When Al2PSb (space group Pmc21) (-1.2% uniaxial strain along [001]) is calculated with r2SCAN meta-GGA, the longest P bond length in the first coordination shell is 2.419 Å and the average transverse strain is 0.234 %. When LuLa3O6 (space group P3m1, No. 156) (uniaxial strain ∥ [0001]: +1.2%) is calculated with r2SCAN meta-GGA (remark: without LO-TO splitting), the highest-frequency Γ mode without LO–TO splitting is 546 cm⁻¹. When awaruite (FeNi3) (+2.4% (001) biaxial strain, out-of-plane dimension fixed) is calculated with EAM (force field), the strain energy per atom is 12.54 meV/atom and the average in-plane normal stress (+ tensile, − compressive) is 7.009 GPa. When Cu2SrGeS2Se2 (space group C2, No. 5) is calculated with r2SCAN meta-GGA (remark: without LO-TO splitting), the highest-frequency Γ mode without LO–TO splitting is 391 cm⁻¹. We ran r2SCAN meta-GGA on CaMgIn2 (space group Fm-3m) and found that its a is 7.393 Å, its density is 4.833 g/cm³ and its mean nearest-neighbour (NN) spacing is 3.201 Å. When AlB2N3 (space group I-4m2, No. 119) (at 3 GPa) is calculated with TASK, the calculated minimum direct band gap is 4.728 eV. When PtRh5 (space group P4/mmm, No. 123) is calculated with r2SCAN meta-GGA, the atomic volume is 14.0 Å^3/atom. We ran DFT (PBEsol) on RuNbAs (space group F-43m, No. 216) and found that its Poisson's ratio from the Hill-averaged bulk and shear moduli is 0.342, its longitudinal wave velocity of the polycrystalline aggregate is 5.857 km/s, its transverse sound velocity v_t of the polycrystalline aggregate is 2.868 km/s and its Debye temperature derived from elastic moduli is 371.9 K.